When Ba4Cu3 in C2/m is calculated with DFT (PBEsol), the θD^el is 133.9 K.
When PtNiCu3 in Imm2 is calculated with DFT (PBEsol), the θD^el is 341.2 K.
We ran SevenNet-0 (machine-learned potential) on PtAgHg3Cu3 in Pmmm and found that its θD^el is 127.4 K.
We ran HSE06 hybrid DFT on Lu4Te2SeS in P2/m and found that its θD^el is 220.8 K.
When YAgTiS4 in Imma is calculated with PET-OMat-S (machine-learned potential), the θD^el is 283.4 K.
We ran PET-MAD-S 1.6+D3(BJ) (machine-learned potential) on RbAlSe2 in C2/c and found that its θD^el is 173.1 K.
When La2Ru2Ga in C2/c is calculated with r2SCAN meta-GGA, the θD^el is 213.5 K.
When In2BiSe3S in C2/m is calculated with SevenNet-0 (machine-learned potential), the θD^el is 131.6 K.
When Zr5Se5O3 in Cm is calculated with MACE-MPA-0 (machine-learned potential), the θD^el is 289.9 K.
We ran DFT (PBEsol) on NbCrMo4 in P2/m and found that its θD^el is 460.1 K.
When MnCoSi2 in C2/m is calculated with HSE06 hybrid DFT, the θD^el is 618.9 K.
When SbAsP6 in R3 is calculated with PET-OMat-S (machine-learned potential), the θD^el is 280.9 K.